Computed values

## Ta-terminated TaN(111) / Hf₀.₅Zr₀.₅O₂ (001) (monoclinic, space group P21/c) / Ta-terminated TaN(111) capacitor with shorted electrodes, 8 cation planes thick, ordered alloy, clamped to the polar phase's lattice, twofold axis a along the polar phase's long axis, rock-salt TaN strained to fit the film, abrupt single-domain model
r²SCAN+rVV10 results
remark: not checked against measurements; an electrode reconstructed in the reference capacitor
energy difference ΔE with respect to the equivalent polar-film capacitor: -22 meV per formula unit
combined interface and field term in the energy relative to the polar-film capacitor: 0.12 J m-2

## shorted capacitor of tetragonal (P42/nmc) HfO2 (100) between O-ended RuO2(100) electrodes, 8 cation planes thick, clamped to the polar phase's lattice, pseudocubic indices, fourfold axis in the plane along the polar phase's long axis, rutile RuO2 strained to fit the film, abrupt single-domain model
r²SCAN+rVV10 results
remark: not checked against measurements; the film's middle turned polar; an electrode reconstructed; an energy is sensitive to spin; an electrode reconstructed in the reference capacitor
energy difference ΔE with respect to the equivalent polar-film capacitor: -46 meV per formula unit